Calculated properties

Q: What does DD-RSH-CAM give for the Te_Br defect in BrCl₂Rb in P6₃/mmc (substitution level 1/8) (remark: doubtful)?
A: The calculated widest gap near the Fermi level is 3.490 eV.

Task: estimate the PBEsol+D3 result for the (110) surface of AgTe₂Zn in I-42d (slab thickness = 4.4 Å) (remark: doubtful: it includes the strain energy of another functional's geometry).
Answer: surface energy 0.54 J/m2

Task: estimate the HLE17 result for Rh substituting for Ta in M-type GdTaO4 in C2/c (1 in 4) (remark: doubtful).
Answer: net spin moment of the cell 26 μB and largest spin moment on one atom 6.664 μB

Q: What does SOGGA give for the Ga_B defect (3-fold site) in B₄Ti₃ in C2/m (substitution level 1/20) (remark: doubtful: it includes the strain energy of another functional's geometry)?
A: The substitution energy is 3.42 eV.

Task: estimate the r²SCAN result for the (100) surface of Cs2HgClBr3 in Immm (10.9 Å film).
Answer: calculated smallest direct gap 2.371 eV

Task: estimate the r²SCAN result for the Si_P defect (site 5 of 6) in Al₆GaNP₆ in Cm (substitution level 1/18).
Answer: lattice constant a 16.42 Å, lattice constant b 3.721 Å, lattice constant c 9.262 Å, mean distance from the doped site to its 4 nearest neighbours 2.405 Å and change in volume per atom 0.357 %

Task: estimate the vdW-DF-cx result for the (010) surface of Sr2SiO4 in Fddd (5.1 Å film).
Answer: ionization energy 4.72 eV

Q: What does PBEsol give for the Ga_Sn defect (site 2 of 2) in O₃SnTa in C2 (substitution level 1/6) (remark: doubtful: the moment doesn't fit the electron count, so bands are partly filled on this k-mesh)?
A: The net spin moment of the cell is 0.555 μB and the largest spin moment on one atom is 0.023 μB.